According to r²SCAN, the calcium silver arsenide CaAgAs (No. 186) has a density of 5.548 g/cm3, a nearest-neighbor distance averaged over all atoms of 2.767 Å, a unit cell dimension a of 4.464 Å, a unit-cell parameter c of 7.729 Å and an avg. NN distance at the As site (10 neighbors) of 3.069 Å.
At the r2SCAN+rVV10+SOC level, intermetallic Ni5AuSn6 (No. 148) shows an electronic density of states near the Fermi level (within about 0.4 eV) of 0.447 states/eV per atom.